{"compound": "Sn2BiTaO6", "space_group": "Fm-3m", "system": "on the lattice of Pb2BiTaO6", "method": "DFT-PBE", "average nearest-neighbour interatomic distance [Å]": 2.230, "⟨d⟩ from the Sn site to its 12 NNs [Å]": 3.041}
{"compound": "Ti₂Pt₃Se₁₀", "space_group": "P3̄m1, no. 164", "system": "biaxially strained by +2.4% in the (0001) plane, cell otherwise fixed", "method": "PBE+D3(BJ)", "average nearest-neighbour interatomic distance [Å]": 2.558, "shortest Se nearest-neighbour distance [Å]": 2.523, "longest Se bond length in the first coordination shell [Å]": 2.619}
{"compound": "PbGe2SiO8", "space_group": "C2", "system": "on the lattice of SnGe2SiO8", "method": "DFT-PBE", "average nearest-neighbour interatomic distance [Å]": 1.740, "⟨d⟩ from the Pb site to its 4 NNs [Å]": 2.097}
{"compound": "Sr₂ZrTiO₆", "space_group": "Amm2, no. 38", "system": "at the lattice parameters of Ba₂ZrTiO₆", "method": "DFT-PBEsol", "average nearest-neighbour interatomic distance [Å]": 2.072, "⟨d⟩ from the Sr site to its 12 NNs [Å]": 2.915}
{"compound": "Sr₂MgReO₆", "space_group": "Fm3̄m, no. 225", "system": "[001]–[110] shear strain: +2.4%", "method": "DFT-PBE", "average nearest-neighbour interatomic distance [Å]": 2.117, "shortest Sr nearest-neighbour distance [Å]": 2.790, "longest Sr bond length in the first coordination shell [Å]": 2.851}
{"compound": "Sn₃GeSi₂N₈", "space_group": "Imm2, no. 44", "system": "[001]–[010] shear strain: +2.25%", "method": "DFT-PBEsol", "average nearest-neighbour interatomic distance [Å]": 1.948, "shortest Sn nearest-neighbour distance [Å]": 2.015, "longest Sn bond length in the first coordination shell [Å]": 2.162}
{"compound": "W₄S₇Te", "space_group": "P3m1, no. 156", "system": "+3% uniaxial deformation along [112̄0], cell otherwise fixed", "method": "PBE+D3(BJ)", "average nearest-neighbour interatomic distance [Å]": 2.434, "shortest W nearest-neighbour distance [Å]": 2.398, "longest W bond length in the first coordination shell [Å]": 2.715}
{"compound": "Mg₂As₂O₇", "space_group": "C2/m, no. 12", "system": "at the lattice parameters of Mg₂P₂O₇", "method": "DFT-PBEsol", "average nearest-neighbour interatomic distance [Å]": 1.726, "⟨d⟩ from the As site to its 4 NNs [Å]": 1.680}
{"compound": "In₄Ga₄S₃Se₅", "space_group": "P3m1, no. 156", "system": "[11̄00]–[0001] shear strain: +2.25%", "method": "PBE+D3(BJ)", "average nearest-neighbour interatomic distance [Å]": 2.522, "shortest Se nearest-neighbour distance [Å]": 2.490, "longest Se bond length in the first coordination shell [Å]": 2.619}
{"compound": "beta-Si3N4", "space_group": "P63/m", "system": "+1.6% biaxial strain in the (11-20) plane, other dimensions held", "method": "DFT-PBEsol", "average nearest-neighbour interatomic distance [Å]": 1.751, "shortest N nearest-neighbour distance [Å]": 1.747, "longest N bond length in the first coordination shell [Å]": 1.764}
{"compound": "Al₅GaAs₄Sb₂", "space_group": "P1, no. 1", "system": "biaxially strained by +2% in the (100) plane, cell otherwise fixed", "method": "DFT-PBE", "average nearest-neighbour interatomic distance [Å]": 2.543, "shortest As nearest-neighbour distance [Å]": 2.511, "longest As bond length in the first coordination shell [Å]": 2.573}
{"compound": "Sr₇CaZr₈O₂₄", "space_group": "Pm3̄m, no. 221", "system": "at the lattice parameters of Sr₇CaTi₈O₂₄", "method": "DFT-PBE", "average nearest-neighbour interatomic distance [Å]": 2.128, "⟨d⟩ from the Zr site to its 6 NNs [Å]": 1.967}
{"compound": "SnCdO₂", "space_group": "P4mm, no. 99", "system": "at the lattice parameters of SnZnO₂", "method": "r2SCAN+D3(BJ)", "average nearest-neighbour interatomic distance [Å]": 2.171, "⟨d⟩ from the Cd site to its 4 NNs [Å]": 2.233}
{"compound": "BaZrS₃", "space_group": "P6₃/mmc, no. 194", "system": "at the lattice parameters of BaZrSe₃", "method": "DFT-PBE", "average nearest-neighbour interatomic distance [Å]": 2.798, "⟨d⟩ from the S site to its 2 NNs [Å]": 2.593}
{"compound": "In", "space_group": "Cmce, no. 64", "method": "DFT-PBEsol", "average nearest-neighbour interatomic distance [Å]": 2.841, "a-axis lattice constant [Å]": 5.175, "cell parameter along the b axis [Å]": 8.672, "c lattice constant [Å]": 5.051, "⟨d⟩ from the In site to its 7 NNs [Å]": 3.051}
{"compound": "PtNi", "space_group": "R3̄m, no. 166", "system": "at the lattice parameters of PtCu", "method": "DFT-PBEsol", "average nearest-neighbour interatomic distance [Å]": 2.637, "⟨d⟩ from the Ni site to its 12 NNs [Å]": 2.666}
{"compound": "Cd₂ZnTe₃", "space_group": "Cmc2₁, no. 36", "system": "biaxially strained by +2% in the (010) plane, cell otherwise fixed", "method": "DFT-PBEsol", "average nearest-neighbour interatomic distance [Å]": 2.726, "shortest Zn nearest-neighbour distance [Å]": 2.652, "longest Zn bond length in the first coordination shell [Å]": 2.703}
{"compound": "LaLuAl₂O₆", "space_group": "P3̄m1, no. 164", "system": "biaxially strained by +2.25% in the (112̄0) plane, cell otherwise fixed", "method": "DFT-r2SCAN", "average nearest-neighbour interatomic distance [Å]": 1.962, "shortest Al nearest-neighbour distance [Å]": 1.805, "longest Al bond length in the first coordination shell [Å]": 1.829}
{"compound": "WP₂", "space_group": "Cmc2₁, no. 36", "system": "[010]–[001] shear strain: +2.4%", "method": "DFT-PBEsol", "average nearest-neighbour interatomic distance [Å]": 2.265, "shortest W nearest-neighbour distance [Å]": 2.460, "longest W bond length in the first coordination shell [Å]": 2.503}
{"compound": "SrCdPCl", "space_group": "Pmm2", "system": "on the lattice of CaCdPCl", "method": "DFT-PBE", "average nearest-neighbour interatomic distance [Å]": 2.677, "⟨d⟩ from the Sr site to its 2 NNs [Å]": 2.708}
{"compound": "AgAlSeS", "space_group": "I2₁2₁2₁, no. 24", "system": "biaxially strained by -3% in the (001) plane, cell otherwise fixed", "method": "DFT-PBEsol", "average nearest-neighbour interatomic distance [Å]": 2.316, "shortest Al nearest-neighbour distance [Å]": 2.239, "longest Al bond length in the first coordination shell [Å]": 2.352}
{"compound": "Li2LaBiS4", "space_group": "C2/m", "system": "on the lattice of Li2YBiS4", "method": "DFT-PBEsol", "average nearest-neighbour interatomic distance [Å]": 2.642, "⟨d⟩ from the La site to its 6 NNs [Å]": 2.819}
{"compound": "Nb₃Ti₂N₅", "space_group": "I4/mmm, no. 139", "system": "at the lattice parameters of Hf₃Ti₂N₅", "method": "DFT-PBEsol", "average nearest-neighbour interatomic distance [Å]": 2.172, "⟨d⟩ from the Nb site to its 6 NNs [Å]": 2.217}
{"compound": "VSe₂", "system": "ultrathin sheet, uniaxially strained by +1.5% along a shortest lattice vector", "method": "DFT-PBE", "average nearest-neighbour interatomic distance [Å]": 2.494, "thickness d from the bottommost to the topmost atom [Å]": 3.141, "shortest V nearest-neighbour distance [Å]": 2.494, "longest V bond length in the first coordination shell [Å]": 2.506, "resulting in-plane strain in the transverse direction [%]": -0.205}
{"compound": "Pb2SSe", "system": "sheet", "method": "DFT-PBEsol", "average nearest-neighbour interatomic distance [Å]": 2.727, "thickness d from the bottommost to the topmost atom [Å]": 2.780, "a-axis lattice constant [Å]": 4.254, "cell parameter along the b axis [Å]": 4.256, "mean distance between the Pb site and its first-shell neighbors [Å]": 2.928}
{"compound": "ZnTiWO6", "space_group": "Cm", "system": "+2% uniaxial strain along [100], other dimensions held", "method": "DFT (LDA)", "average nearest-neighbour interatomic distance [Å]": 1.827, "shortest O nearest-neighbour distance [Å]": 1.753, "longest O bond length in the first coordination shell [Å]": 2.158}
{"compound": "Fe5CoNi4", "space_group": "C2/m", "system": "+4.5% shear strain between [010] and [001]", "method": "DFT-PBE", "average nearest-neighbour interatomic distance [Å]": 2.474, "shortest Co nearest-neighbour distance [Å]": 2.477, "longest Co bond length in the first coordination shell [Å]": 2.607}
{"compound": "HfZrGeTiO₈", "space_group": "I4̄, no. 82", "system": "at the lattice parameters of HfZrGeSiO₈", "method": "DFT-PBE", "average nearest-neighbour interatomic distance [Å]": 1.857, "⟨d⟩ from the Ti site to its 4 NNs [Å]": 1.845}
{"compound": "BaMnPBi", "space_group": "I4̄m2, no. 119", "system": "at the lattice parameters of BaMnPSb", "method": "DFT-PBEsol", "average nearest-neighbour interatomic distance [Å]": 2.769, "⟨d⟩ from the Bi site to its 4 NNs [Å]": 2.985}
{"compound": "Fe₂CSe", "space_group": "Pmc2₁, no. 26", "system": "at the lattice parameters of Fe₂CTe", "method": "DFT-PBEsol", "average nearest-neighbour interatomic distance [Å]": 1.994, "⟨d⟩ from the Se site to its 6 NNs [Å]": 2.483}
{"compound": "SnSiO₄", "space_group": "P4̄2₁m, no. 113", "system": "at the lattice parameters of SnGeO₄", "method": "DFT-PBE", "average nearest-neighbour interatomic distance [Å]": 1.881, "⟨d⟩ from the Si site to its 6 NNs [Å]": 1.895}
{"compound": "AgAuSn₈", "space_group": "C222, no. 21", "system": "at the lattice parameters of NiAuSn₈", "method": "DFT-PBEsol", "average nearest-neighbour interatomic distance [Å]": 2.808, "⟨d⟩ from the Ag site to its 8 NNs [Å]": 2.831}